DFT results

α-cristobalite SiO₂(101) at a coverage of 4.9 NH₂ nm⁻², band of the Si-N stretch of NH2 bonded to Si (mixed with the motion of the slab's own bonds; 4 modes per cell) at the reacting site after the step N-H* + HfCl4 → N-HfCl3* + HCl, 1.6 nm² cell by HSE06-D3(BJ) (remark: one of several forms of this termination; the product may have lower forms) -> d_avg of the bonds involved in the stretching mode 1.704 Å